Computed values

compound & symmetry & system & method & nearest-neighbor distance averaged over all atoms [Å] & average distance from the Ga site to its 12 nearest neighbors [Å] \\
\hline
GaAgPdPt & P4mm & on the lattice of PtPdAgAl & DFT (r2SCAN) & 2.657 & 2.689 \\